Computed values

Hf4Si3AsTe4 [P-42m]
functional: r2SCAN
density: 8.18 g/cm³
energy above competing phases: 19 meV/atom
cohesive energy: 5.10 eV/atom
states at Fermi level: 0.18 per eV per atom